crystal, case, functional, remark, "binding energy of occupied level 37 (counted from the highest, with levels of like energy grouped) [eV]", "binding energy of occupied level 38 (counted from the highest, with levels of like energy grouped) [eV]", "binding energy of occupied level 39 (counted from the highest, with levels of like energy grouped) [eV]", "binding energy of occupied level 40 (counted from the highest, with levels of like energy grouped) [eV]", "binding energy of occupied level 41 (counted from the highest, with levels of like energy grouped) [eV]", "binding energy of occupied level 42 (counted from the highest, with levels of like energy grouped) [eV]"
gaseous CoCl2(tmeda), name: dichloro(tetramethylethylenediamine)cobalt, G0W0@ωB97X-D3(BJ)//ωB97X-D3(BJ), not checked against measurements, 20.1, 21.2, 22.6, 22.6, 22.7, 22.8